First-principles data

According to DFT-PBEsol, a Hf_W center in χ-WCo₃ (1 in 6) (remark: doubtful) has a total spin moment ms of the cell of 2.451 Bohr magnetons and a largest atomic spin magnetic moment of 0.194 Bohr magnetons.
At the DFT-r2SCAN level, Au substituting for Pt in Ru4Pt [P63/mmc] (25% Au) shows a cell parameter a of 2.720 Å, a unit-cell edge length c of 21.81 Å, an avg. dopant–NN distance (12 neighbors) of 2.807 Å and a change in cell volume per atom of 0.815 %.
At the rVV10 level, N substituting for O (site 1 of 3) in USeO5 [P21/m] (1 in 20) shows a substitutional energy of 4.5 eV.
At the DFT-r2SCAN level, triclinic Ca₃Bi₃As₂PSeS₂ [P1] shows an electron effective mass m* of 0.72 mₑ.
According to DFT (LDA), a Br_Te center in hexagonal Sc₃As₂Te [P6₃/mmc] (1 in 8) (remark: doubtful: it includes the strain energy of another functional's geometry) has a substitutional energy of -0.2 eV.
According to r2SCAN+rVV10, a neutral Fe vacancy (site 1 of 3) in MnFe4Pt3Ni4 [Pmmm] (48-atom cell) has an electronic density of states near the Fermi level (within about 0.4 eV) of 0.571 states/eV per atom, a spin polarisation in the vicinity of the Fermi level of -50.28 %, a total spin moment ms of the cell of 79.45 Bohr magnetons and a largest atomic spin magnetic moment of 3.978 Bohr magnetons.
At the r2SCAN+SOC level, a Zn_W center in WC-type WN (1 in 18) shows an electronic density of states near the Fermi level (within about 0.4 eV) of 0.431 states/eV per atom.
According to DFT (LDA), a neutral P-on-Sb antisite in Ga3AlP3Sb [Pmm2] (32-atom cell, from the pure elements) (remark: doubtful: it includes the strain energy of another functional's geometry) has an energy of formation of -0.6 eV.
According to DFT-r2SCAN, a Snᵢ⁰ center in triclinic BaVSnF₆ [P1] (27-atom cell) has a total spin moment ms of the cell of 9.001 Bohr magnetons and a largest atomic spin magnetic moment of 2.522 Bohr magnetons.
According to DFT-PBEsol, rhombohedral V₃Ru₂Fe₂ [R3̄m] has an electronic density of states near the Fermi level (within about 0.2 eV) of 1.130 states/eV per atom, a spin polarisation in the vicinity of the Fermi level of 5.02 %, a Voigt–Reuss–Hill shear modulus of 89.49 GPa, a polycrystalline Young's modulus (Hill) of 234.8 GPa, a C11 of 365.9 GPa and a C12 of 167.7 GPa.
At the DFT-r2SCAN level, an As_Ge center (site 1 of 4) in orthorhombic ordered Zr₂.₅Ti₂.₅Ge₃ [Amm2] (1 in 12) shows an electronic density of states near the Fermi level (within about 0.4 eV) of 0.594 states/eV per atom.
At the DFT-HSE06 level, the (100) surface of Li2PtF6 [P42/mnm] (9.3 Å film) (remark: doubtful: it includes the strain energy of another functional's geometry) shows an E_surf of 1.2 J/m^2.
At the SevenNet-l3i5 (machine-learned potential) level, a neutral Ag vacancy (site 4 of 4) in CoAg4Al3 [R3m] (32-atom cell, from the pure elements) shows an energy of formation of 0.7 eV.
At the HSEsol level, the (10-10) surface of MgSc2B6 [P6/mmm] (9.3 Å film) shows a computed electronic band gap of 0.0 eV.
According to DFT-r2SCAN, a V_B⁰ center in orthorhombic La₂Ir₅B₄ [Fmmm] (33-atom cell) has an electronic density of states near the Fermi level (within about 0.4 eV) of 0.203 states/eV per atom.
At the vdW-DF-C09 level, a (110) slab of monoclinic V₆C₅ [C2/m] (12.5 Å film) shows a computed electronic band gap of 0.0 eV. Experimentally, bulk V6C5 (phase not stated) has a band gap of 0 eV (metallic, no gap).
According to DFT-r2SCAN, monoclinic Ag₄TiSiTe₆ [Cm] (remark: doubtful: the gap is so narrow that the bands may be inverted) has a direction-averaged hole mass mh (harmonic mean) of 0.451 mₑ.
At the DFT-HSE06 level, RhGa3 [P42/mnm] shows a computed electronic band gap of 0.0 eV.
According to DFT-r2SCAN, a Ru_Ta⁰ center (next to 6 Ru and 8 Ta) in orthorhombic Ta₂Ru [Cmcm] (36-atom cell) has an electronic density of states near the Fermi level (within about 0.4 eV) of 0.677 states/eV per atom.
At the DFT-PBEsol level, Ru4FeIr4 [I4/mmm] shows a V/N of 13 Å^3/atom.
At the DFT-r2SCAN level, a (100) slab of tetragonal LaCu₂InGe [P4/nmm] (8.5 Å film) shows an E_surf of 1.3 J/m^2.
At the r2SCAN+rVV10 level, a sheet of MoSSe [Pmma] (1 layer) (remark: doubtful: it includes the strain energy of another functional's geometry) shows a ΔHf of -0.8 eV/atom.
At the DFT (LDA) level, a Pb_Se⁰ center (next to 2 Cd, 1 Pb and 3 Sn) in triclinic PbCdSn₂Se₄ [P1̄] (32-atom cell, from the pure elements) (remark: doubtful: it includes the strain energy of another functional's geometry) shows an energy of formation of 2.0 eV.
At the HSE03 level, the (11-20) surface of Y2Ni2Te [P-6m2] (8.0 Å film) shows an electronic density of states near the Fermi level (within about 0.2 eV) of 0.486 states/eV per atom.